DFT results

| crystal | space group | system | functional | remark | result |
|---|---|---|---|---|---|
| Sc3Pt2Al | Immm, no. 71 | - | HISS+SOC | - | DOS within ~0.2 eV of EF 0.425 states/eV per atom |
| Y6Ga2Al | P-62m, no. 189 | - | r2SCAN+SOC | - | DOS within ~0.2 eV of EF 1.266 states/eV per atom |
| Mg2CuAl | P6_3/mmc, no. 194 | (0001) face, 12.6 Å film | HSE | - | DOS within ~0.2 eV of EF 0.295 states/eV per atom |
| Zr2Ti2C3 | C2/m, no. 12 | (001) face, 15.8 Å film | GGA-PBEsol | - | DOS within ~0.2 eV of EF 0.605 states/eV per atom |
| Ir5Pt | Cmmm, no. 65 | - | OFR2 | - | DOS within ~0.2 eV of EF 1.026 states/eV per atom |
| Hf3S4Te2 | C2/m, no. 12 | - | r2SCAN+D3(BJ) | - | DOS within ~0.2 eV of EF 0.098 states/eV per atom |
| ScTi4Ir5 | P4/mmm, no. 123 | (110) face, 8.3 Å film | r²SCAN | doubtful | DOS within ~0.2 eV of EF 0.653 states/eV per atom |
| Zn2Al7 | P-31m, no. 162 | (10-10) face, 16.9 Å film | LDA | doubtful | DOS within ~0.2 eV of EF 0.379 states/eV per atom |
| PdAu3In2 | C2/m, no. 12 | (100) face, 5.9 Å film | HSE | - | DOS within ~0.2 eV of EF 0.241 states/eV per atom |
| Ba2Ag | - | (100) film, about 12 Å thick, with Cd for the outermost Ag | r²SCAN | - | DOS within ~0.2 eV of EF 1.094 states/eV per atom |
| Mg2Ga | P-62m, no. 189 | (10-10) face, 13.4 Å film | v2-sregTM | - | DOS within ~0.2 eV of EF 0.305 states/eV per atom |
| TiCu4 | Pnma, no. 62 | (001) face, 19.2 Å film | r2SCAN+rVV10 | - | DOS within ~0.2 eV of EF 0.482 states/eV per atom |
| AuGa | Pnma | (110) surface, 7.8 Å film | HSE | doubtful | DOS within ~0.2 eV of EF 0.234 states/eV per atom |
| Y3Ni2Si2 | Immm, no. 71 | (100) face, 8.0 Å film | r²SCAN | - | DOS within ~0.2 eV of EF 0.870 states/eV per atom |
| Ti4Co5Ag | P4/mmm, no. 123 | (101) face, 11.7 Å film | GGA-PBEsol | - | DOS within ~0.2 eV of EF 0.836 states/eV per atom; spin polarization near EF -1.99 %; largest on-site spin moment 0.822 μ_B |
| Ni4Cu4Zn | I4/mmm, no. 139 | (001) face, 3.6 Å film | HSE | - | DOS within ~0.2 eV of EF 0.482 states/eV per atom |